DFT results

Hf2TiN (space group No. 65)
functional: PBEsol
formation energy: -0.9 eV per atom

ordered LaGe0.25Si0.75 (space group No. 25)
functional: WC
remark: doubtful: it includes the strain energy of another functional's geometry
formation energy: -0.8 eV per atom

Nb2GaC (space group No. 160)
functional: LAK
remark: doubtful: it includes the strain energy of another functional's geometry
formation energy: -0.5 eV per atom

Ca2Al4SnGe (space group No. 65)
functional: r2SCAN
formation energy: -0.2 eV per atom

LaAg2Al2 (space group I4/mmm)
functional: PBEsol
formation energy: -0.4 eV per atom

Fe2CoAl2Ga2 (space group Cmm2), 2 + 2 superlattice
functional: PET-OMat-S (machine-learned potential)
formation energy: -0.3 eV per atom

TlRbLi2Se2 (space group P4mm)
functional: r2SCAN
remark: doubtful: it includes the strain energy of another functional's geometry
formation energy: -1.1 eV per atom

LaYZn2As2O2 (space group No. 11), (2,2) superlattice
functional: PBEsol
formation energy: -1.9 eV per atom

Al6BiSbTe4 (space group No. 123), (1,1) superlattice
functional: SCAN
remark: doubtful: it includes the strain energy of another functional's geometry
formation energy: -0.1 eV per atom

MgFePdPt (space group No. 47), (1,1) superlattice
functional: MS-PBEl
remark: doubtful: it includes the strain energy of another functional's geometry
formation energy: -0.5 eV per atom

MgAlGaSe4 (space group No. 16), (1,1) superlattice
functional: PBEsol
formation energy: -0.8 eV per atom

ordered GeAs0.5P0.5 (space group No. 39), (2,2) superlattice
functional: SOGGA
formation energy: 0.0 eV per atom

LaScAl2O6 (space group No. 123), (1,1) superlattice
functional: MS2
remark: doubtful: it includes the strain energy of another functional's geometry
formation energy: -3.2 eV per atom

LiLuPdGe (space group F-43m)
functional: LDA
remark: doubtful: it includes the strain energy of another functional's geometry
formation energy: -0.8 eV per atom

CrB-type YGe
functional: optB88-vdW
formation energy: -0.9 eV per atom

PbZnSbF (space group No. 129)
functional: optPBE-vdW
remark: doubtful: it includes the strain energy of another functional's geometry
formation energy: -0.9 eV per atom